[r2SCAN+rVV10] clean Ru(0001), reaction TaCl5 → TaCl4* + Cl* at a full inhibitor layer of aniline (bound by aniline → C6H6N* + ½ H2; 1.9 per nm²), in-plane cell area 1.57 nm² (remark: not checked against measurements; the inhibitors move aside, over an unknown barrier): ΔE_r for forming the adsorbed products from the non-interacting reactants = -2.91 eV
[r2SCAN+rVV10] wurtzite AlN with Hf on 6.25% of the cation sites and compensating vacancies on 2.08% of the cation sites, (0001) film at +1% biaxial strain, one quasi-random Al44Hf3N48 cell (remark: this method missed its lab check): in-plane optical dielectric constant (perpendicular to c) = 4.42, high-frequency dielectric constant parallel to the c axis = 4.61
[rev-vdW-DF2] Pt(MeCp)(CH3)3 adsorbed on Si-terminated PtSi(011) (axes b < a < c) (remark: this method missed its lab check on binding energies): harmonic Gibbs free energy of adsorption at 10 Pa and 200 °C = 0.41 eV, harmonic Gibbs free energy of adsorption at 10 Pa and 300 °C = 0.70 eV, harmonic Gibbs free energy of adsorption at 10 Pa and 400 °C = 0.99 eV
[a mean-field microkinetic model on optB88-vdW//rev-vdW-DF2 (worse than guessing on published processes)] thermal ALD of TiSi2 on Si-terminated C54-TiSi2(111) from Ti(N(CH3)2)2Cl2, then SiHCl3, then H2, doses: 10 Pa for 2 s then 100 Pa for 10 s then 100 Pa for 10 s, with 5 s purges (remark: this model missed its lab check; growth from the precursor alone may be false; the model has no sink for the precursor's carbon, so any that stays limits growth; saturation is unsure, as dense layers rebuild the surface; etching, with solid TiN favoured; that may be false, as this functional puts deposition too far uphill): net growth per cycle of silicon at a deposition temperature of 200 °C = -0.41 atoms/nm², net growth per cycle of titanium at a deposition temperature of 200 °C = -0.21 atoms/nm²
[HSE06 ΔSCF on r2SCAN+rVV10 geometries] Si0.5Ge0.5(100)-(2×1):H with one H per dimer atom, C atom (in C5H9N2, which has no bond to the surface; bonded to H, C and N; one of 2 alike) of reacted 1,3-dimethylimidazol-2-ylidene (turned into C5H9N2 (with H from the slab, with no bond to the surface)), at a coverage of 0.82/nm² (remark: not checked against measurements; one random arrangement of the alloy; other products may be lower): core-level C 1s binding-energy shift (relative to C bonded to H, C and N in gaseous IMe) = -0.64 eV
[transition-state theory on optB88-vdW//r2SCAN+rVV10] a-TiO2 (4.1 OH/nm²), reaction O-H* + Ru(EtCp)2 → O-Ru(EtCp)* + EtCpH (Ru(EtCp)2 = bis(ethylcyclopentadienyl)ruthenium) at a full inhibitor layer of 3-hexyne (bound by hexyne + H* → C6H11*; 2.7 per nm²), less one molecule per cell,, at a gas pressure of 10 Pa, in a 1.46 nm² simulation cell (remark: not checked against measurements; one patch of a glass that a learned potential made; the separated products may be too high; with estimated vibrations): Arrhenius activation energy for desorption of the gaseous product at 250 °C = 1.49 eV, decadic logarithm of the rate constant for release of the gaseous product from the surface in s⁻¹ at 250 °C = 3.9
[r2SCAN ΔSCF on r2SCAN+rVV10 geometries] clean Ir(111), surface Ir atom (bonded to 9 Ir, and to As of the adsorbate; 0.1 Å above the adsorbate-free surface's top heavy atom) beside intact adsorbed AsH3, at a coverage of 0.98/nm² (remark: its lab check passed, but had no case like this; at best metastable, as a reacted form is lower): E_B(Ir 4f7/2) (E_F = 0, calibrated to one experimental line) = 60.69 eV, E_B(Ir 4f7/2) − E_B(substrate Ir 4f7/2) = -0.12 eV, Ir 4f7/2 core-level shift excluding final-state screening, relative to the same line of the substrate = -0.30 eV, relaxation contribution to the Ir 4f7/2 chemical shift with respect to the substrate peak = 0.18 eV
[HSE06-D3(BJ)//r2SCAN+rVV10] hydroxylated wurtzite ZnO(0001), with 5.6 bridging OH per nm², inhibitor layer of (dimethylamino)trimethylsilane (bound by SiMe3(NMe2) + H* → SiC3H9* + C2H7N), 1.44 nm² cell (remark: r2SCAN+rVV10 missed its lab check on layers' densities and losses; this layer may not form): saturation coverage, until sites run out or further molecules gain over 0.5 eV less than the first = 2.8 molecules per nm²
[harmonic transition-state theory on RPBE//rev-vdW-DF2] the reaction SiI3N(CH3)2* → SiI2N(CH3)2* + I* on Si-terminated TaSi2(10-12) (remark: the surface itself rearranges): base-10 logarithm of the per-site reverse rate constant in s⁻¹ at 300 °C and unit coverages = -2.0
[r2SCAN+rVV10] low-k organosilicate glass (SiCOH) with a 1:3 CH3:Si ratio (Si30C10O55H30 supercell), one Kr atom, solute at rest in its lowest-energy site in one amorphous cell, centred 2.62 Å from the nearest atom of the solute-free host, minimum solute–host separation r(Kr–H) = 2.92 Å (remark: the glass is a bond-switching model): Bader atomic charge Q(Kr) = 0.01 e, displacement of the most displaced atom of the amorphous host = 0.37 Å, energy cost of deforming the glass = 0.01 eV
[r2SCAN + Boltzmann transport with a constant relaxation time] RuTaSi in Ima2, structure optimized with r2SCAN, axes chosen so that b > a > c (remark: this method missed its lab check on Hall coefficients for a constant mean free path; so anisotropic that a polycrystal's value can lie far from the mean): ordinary R_H at 295 K (H ∥ a, low-field limit, negative if electron-like) = -13.8 ×10⁻¹⁰ m³/C, ordinary Hall coefficient for B ∥ b and ω_cτ ≪ 1 at 295 K (R_H < 0 for electrons) = -5.70 ×10⁻¹⁰ m³/C, ordinary weak-field Hall coefficient at 295 K with the field along the c axis (negative for electron-like carriers) = 0.017 ×10⁻¹⁰ m³/C, ordinary R_H at 295 K (low-field limit, directional average, negative if electron-like) = -6.50 ×10⁻¹⁰ m³/C
[ωB97M-V//ωB97X-D3(BJ)] the gas-phase dissociation SnHF⁺ → SnH + F⁺ (remark: not checked against measurements): 0 K dissociation energy = 12.98 eV